Computed values

Compound; Case; Functional; Remark; Result
amorphous SiO2 surface with an OH density of 4.1 nm⁻²; "reaction O-H* + (O)2WF4* → (O)3WF3* + HF (later ligand exchange; following O-H* + WF6 → O-WF5* + HF and then O-H* + O-WF5* → (O)2WF4* + HF; the grafted W is bonded to two O of the surface), 1.45 nm² supercell"; r2SCAN+rVV10; one patch of a glass that a learned potential made; "Bader charge of the reacting O atom at the transition state -1.46 e; Bader charge of the reacting H atom at the transition state 0.75 e; Bader charge of the reacting W atom at the transition state 3.34 e; Bader charge of the reacting F atom at the transition state -0.74 e"
aqueous cleavage of the Si-N bond of Si(OSi(OH)3)(OH)2-NHSiH3 (a cluster model of nitride with silica on it) by HF; 3 added explicit waters, c(etchant) = 1 mol/L, along the associative path; PBE0-D3(BJ)/SMD//B3LYP-D4; "this method missed its lab check; the change with temperature is unreliable; ωB97M-V's Si-N barriers are far below those from measured etch rates"; log10 of the Eyring rate per bond in s⁻¹ (80 °C, 1 mol/L of etchant) 5.5
three-step thermal ALD of TiAl on the aluminum-terminated (110) surface of γ-TiAl with Ti(CH3CH(CH3)O)4, AlI3 and H2 dosed in that order; doses: 10 Pa for 2 s then 100 Pa for 10 s then 100 Pa for 10 s, with 5 s purges; a mean-field microkinetic model on r2SCAN+rVV10//rev-vdW-DF2 (worse than guessing on published processes); "this model missed its lab check; the model has no sink for the precursor's carbon, so any that stays limits growth; saturation is unsure, as dense layers rebuild the surface; the slab's lower magnetic state isn't used; no growth of TiAl, with solid TiC favoured; that may be false, as this functional puts deposition too far uphill; not yet steady"; "net Al growth per cycle (200 °C) 0.00 atoms/nm²; net Ti growth per cycle (200 °C) 0.00 atoms/nm²"
atomic Ni adsorbed on Al/Ni-terminated NiAl(110) precovered with 6.4 CH per nm²; supercell area of 0.94 nm²; rev-vdW-DF2; "this method missed its lab check on clean surfaces; the layer rearranges into a lower form than its reference"; "formation energy (against Ni(s)) 0.32 eV; change in adsorption energy from the clean surface (positive if weaker) -0.64 eV"
beta-Ga2O3; Ga vacancy (VGa), charge 0, spin 1/2, on the Ga site with 4 O at a mean 1.84 Å, about C1 symmetry, nucleus: Ga with 4 O at 1.80 to 1.99 Å, 2.76 Å from the atom with the most spin; r2SCAN on HSE06 geometries; "this charge is never the stable one; the isotropic part lacks core polarization; in a test radical the isotropic part was over 25% off the all-electron value"; "isotropic ⁶⁹Ga hyperfine coupling a -36.5 MHz; axial ⁶⁹Ga hyperfine coupling b (A∥ = a + 2b) 1.45 MHz"
MoHO2Cl on Mo(110); -; r2SCAN+rVV10//rev-vdW-DF2; the same calculation in rev-vdW-DF2 missed its lab check; formation energy (against Mo(s), HCl(g), H2O(g) and H2(g)) -4.55 eV
threefold-coordinated Si atom bonded to two N and one O, close to the Si2N2O/Si(001) interface; 3.4 Å into the amorphous Si2N2O from interface 2, total charge 0, reaction: Si-H → bare Si + H on a nearby anion; HISS; "one path at one site in one model; not checked against measurements"; reaction energy (final less initial state) 2.89 eV
gas-phase reaction tmeda → CH3N(CH3)CH2CH2 + N(CH3)2; tmeda: tetramethylethylenediamine; PBE0-D3(BJ); not checked against measurements; "reaction enthalpy at 298 K 306.9 kJ/mol; reaction entropy at 298 K and 1 bar 220 J/(mol K)"
amorphous In-Zn oxide (In:Zn = 1:1); "Zn atom (neighbours O at 1.91, 1.93 and 2.04 Å; H at 1.70 Å; nearest metal Zn at 2.97 Å; 1.7 Å from the defect) at an O vacancy holding two H (charge +2; as one H on metal and a hydroxyl; the missing O was bonded to 3 In and 1 Zn; nearest metals Zn at 1.9 Å, In at 2.2 Å, In at 2.2 Å, In at 2.7 Å and Zn at 3.3 Å)"; LAK ΔSCF on r2SCAN geometries; "not checked against measurements; a learned potential made the glass; the structure isn't a minimum in HSE06; without the cell's charged background, about 0.2 eV higher per unit of positive charge"; core-level Zn 2p binding-energy shift (relative to its element's mean in the defect-free film) 0.42 eV
tetragonal (P42/nmc) Hf0.75Zr0.25O2 with uncompensated vacancies on 1.56% of the O sites; stress-free, one quasi-random Hf24Zr8O63 cell; r2SCAN+rVV10; -; volume per cation site 33.04 Å³
Zn(C2H5) adsorbed on Ru(0001) precovered with 11.8 O per nm²; 1.02 nm² cell; optB88-vdW//rev-vdW-DF2; the same calculation in rev-vdW-DF2 missed its lab check on clean surfaces; "formation energy (against Zn(s), CH4(g) and H2(g)) 0.76 eV; change in adsorption energy from the clean surface (positive if weaker) 0.18 eV"
polar orthorhombic (Pca21) HfO2 with Mg on 3.12% of the cation sites and compensating vacancies on 1.56% of the O sites; coherently strained (111) film, +3% biaxial, disorder represented by one Hf31MgO63 quasirandom cell, single ferroelectric domain, 1-axis long, 3-axis parallel to the fluorite-referenced polarization; r2SCAN+rVV10; "not checked against measurements; functionals disagree widely"; piezoelectric constant e33 -1.45 C/m²